SevenNet-0 (machine-learned potential) predicts that PdInAl (F4̄3m) has a lowest optical phonon at the zone centre (negative if imaginary) of 140.3 cm⁻¹. r2SCAN predicts that Ba₃PbNb₂O₉ (P6₃/mmc) has a calculated smallest direct gap of 3.176 eV. PBEsol gives half-Heusler LiMgP (F4̄3m) (+0.5% uniaxial strain along [110]) a volume of 17.8 Å³/atom. PBE0@PBE gives Al₈Te₃Se₃S₂ (Pm) a calculated smallest direct gap of 2.242 eV. GW (G0W0 from PBE) predicts that RbSnBr₃ (Pm3̄m) (+0.5% biaxial strain in the (111) plane) has a calculated smallest direct gap of 1.238 eV. PBEsol predicts that ordered HgSe₀.₂₅Te₀.₇₅ (P3m1) (on the lattice of Cd4SeTe3) has a mean distance to the nearest neighbour of 2.747 Å and a mean distance from the Hg site to its 4 nearest neighbours of 2.770 Å. PBE predicts that a nanosheet of GaN has a mean electron mass of 0.23 m_e. PET-MAD-S 1.6+D3(BJ) (machine-learned potential) gives BeGeS₃ (R3m) a volume of 19.1 Å³/atom.